First-principles data

hafnium zirconate (HfZrO<sub>4</sub>) [Pc], F substitutional on O adjacent to a La substitutional on Zr, polar orthorhombic phase, Hf and Zr in alternate (001) planes, charge +1, spin 1/2, on the O site with 2 Hf and 1 Zr at a mean 2.11 Å, about C1 symmetry, nucleus: Zr with 7 O at 2.02 to 2.29 Å, 2.12 Å from the atom with the most spin
functional: r2SCAN on HSE06 geometries
remark: a lower, rearranged state exists; the isotropic part is numerically unsure by about 3 MHz; the isotropic part lacks core polarization; in a test radical the isotropic part was over 25% off the all-electron value
isotropic ⁹¹Zr hyperfine coupling a: 12.9 MHz

amorphous GaZnO_x (Ga/Zn = 2/1), O atom (bonded to 3 Ga; 3.18 Å from the defect) at an O vacancy (charge 0; the missing O was bonded to 2 Ga and 1 Zn; nearest metals Ga at 1.5 Å, Ga at 1.5 Å, Zn at 2.3 Å, Ga at 2.9 Å and Ga at 3.3 Å)
functional: DFT (r2SCAN)
remark: not checked against measurements; a learned potential made the glass; with the core hole its sign may differ
initial-state O 1s binding-energy shift (relative to its element's mean in the defect-free film): 0.58 eV
initial-state O 1s binding-energy shift (relative to the same atom without the defect): 0.04 eV

Sn_Ru at the Σ3 (112)[1-10] STGB in CsCl-type RuAl, A = 0.87 nm² per solute
functional: DFT-PBEsol
remark: not checked against measurements
segregation energy from a substitutional site in bulk RuAl (negative if bound) (most stable site): -0.57 eV

Ru(0001), with a quarter layer of O in hcp hollows (2×2), intact adsorbed Co(CO)3(NO), coverage 0.99 per nm²
functional: r2SCAN on r2SCAN+rVV10 geometries
work function with the adsorbate: 5.39 eV

amorphous In-Ga-Zn oxide (In:Ga:Zn = 10:1:1), In atom (bonded to 5 O and 1 H; to 6 O without the defect; 2.10 Å from the defect) at an O vacancy holding two H (charge +2; as one H on metal and a hydroxyl; the missing O was bonded to 3 In and 1 Ga; nearest metals Ga at 1.8 Å, In at 2.2 Å, In at 2.5 Å, In at 2.8 Å and In at 3.6 Å)
functional: HSE06 on r2SCAN geometries
remark: such values missed their lab check, which had only other elements; a learned potential made the glass; includes a lasting rearrangement of the glass
quadrupole coupling C_Q of ¹¹⁵In: -165 MHz

sphalerite-type GaN with Sr and Ti occupying 25% and 25% of the cation sublattice, respectively, no applied stress, one SQS realization with cell contents Ga<sub>24</sub>Sr<sub>12</sub>Ti<sub>12</sub>N<sub>48</sub>
functional: r2SCAN+rVV10
effective coordination number of N: 3.0
mean bond length of N: 1.959 Å

surface reaction CH<sub>2</sub>CH(CH)O* + O* ⟶ CHCH(CH)O* + OH* on the Ir(100) slab
functional: rev-vdW-DF2
remark: not checked against measurements
reaction energy (each species adsorbed separately): -0.07 eV

wurtzite AlN [P63mc], Mg on Al's site next to a vacancy of Al, net spin 2 μB at charge -2 and 1 μB at charge -3
functional: DFT (r2SCAN)
remark: the pair isn't bound at some charges; this method missed its lab check
transition level above valence band (-2/-3): 2.39 eV
transition level below conduction band (-2/-3): 2.51 eV

outward migration of oxygen at Rh(111), 8 O adatoms per cell (14.2 per nm²), the least tightly bound one going from its lowest-energy absorbed state 2.15–4.3 Å deep to the lowest-energy one up to 2.15 Å deep, the rest staying on the surface
functional: RPBE + harmonic transition-state theory on rescaled rev-vdW-DF2 geometries and vibrations
remark: not checked against measurements
log10 of the rate constant in s⁻¹ (200 °C): 1.4
log10 of the rate constant in s⁻¹ (300 °C): 3.5
log10 of the rate constant in s⁻¹ (400 °C): 4.9

a-SiO<sub>2</sub> (4.1 OH/nm²), band of the Hf-N stretch of N bonded to two C and Hf (mixed with the skeletal bend at N bonded to two C and Hf; the 3rd highest in wavenumber of 3 such; one mode per cell) at the reacting site after the step O-H* + Hf(NEtMe)4 → O-Hf(NEtMe)3* + HNEtMe, 1.5 nm² per periodic cell
functional: rev-vdW-DF2
remark: one small patch, and a learned potential made the glass; the product may have lower forms
mean length of the stretching bonds: 2.117 Å

hydroxyl-covered m-HfO<sub>2</sub>(-111) with terminal OH at 2.3/nm², bridging OH at 2.3/nm² and H<sub>2</sub>O at 2.3/nm², C atom (bonded to H and 2 O) of intact adsorbed HCOOH, areal coverage of 0.76 per square nanometer
functional: r2SCAN ΔSCF on r2SCAN+rVV10 geometries
remark: not checked against measurements; at best metastable, as a reacted form is lower; less sure, as electrons probably drifted into a level that the hole pulls down
core-level C 1s binding-energy shift (relative to C bonded to H and 2 O in gaseous HCOOH): -1.72 eV
final-state (screening) part of the C 1s shift (relative to C bonded to H and 2 O in gaseous HCOOH): -2.12 eV

(111)-oriented nickel with a clean surface, etch step CH3Cl(g) → CH3 (on 3 Ni) + Cl (on 3 Ni) (CH3Cl breaking its C-Cl bond), 0.83 nm² slab cell
functional: r2SCAN+rVV10
Cl-C distance at the transition state (a bond that the reaction breaks): 2.25 Å
lower bound on the transition state's imaginary frequency: 375 cm-1

fluorinated bixbyite In2O3(111), with 3.4 bridging F per nm², recoil ejection of InF from the surface, kick along the outward normal to the group InF as a whole with ligands that it shared with its neighbours, which has 3 In-O, 2 In-F and 2 F-In bonds to the surface and whose In lies 1.50 Å below the highest atom, 1.78 nm² cell at 0 K
functional: r2SCAN+rVV10 on r2SCAN geometries
remark: not checked against measurements
frozen-atom removal energy (to take neutral InF far away with every atom frozen): 10.39 eV

amorphous In-Ga oxide (In:Ga = 1:2), Ga atom (bonded to 4 O; 3.68 Å from the defect) at an O vacancy (charge +2; the missing O was bonded to 1 In and 2 Ga; nearest metals Ga at 1.7 Å, Ga at 2.0 Å, In at 2.5 Å, Ga at 3.0 Å and Ga at 3.0 Å)
functional: DFT (r2SCAN)
remark: not checked against measurements; a learned potential made the glass; without the cell's charged background, about 0.2 eV higher per unit of positive charge; with the core hole its sign may differ
initial-state Ga 1s binding-energy shift (relative to its element's mean in the defect-free film): 0.21 eV
initial-state Ga 1s binding-energy shift (relative to the same atom without the defect): 0.04 eV

zinc blende aluminium antimonide, Mn substitutional on Al, charge state -1, 5 unpaired electrons, free-carrier scattering neglected, defect concentration 1 × 10²⁰ cm⁻³
functional: r2SCAN + T-matrix and Boltzmann transport
remark: this method missed its lab check on dopants that give free carriers; the defect's scattering is probably a little low; leaves out scattering by the defect's spin or reorientation
lattice thermal conductivity at 300 K (with only the defect's force-constant change): 34.3 W/(m K)

Hf [P63/mmc], interstitial B, under 1 bar each of B2H6 and H2, if no compound forms
functional: PBEsol on rescaled r2SCAN geometries
remark: the same calculation in r2SCAN missed its lab check on heats of solution; beyond the dilute limit, so only a formal value
log10 of the solubility in B atoms per host atom (100 °C): 12.4
log10 of the solubility in B atoms per host atom (400 °C): 9.2
log10 of the solubility in B atoms per host atom (800 °C): 7.8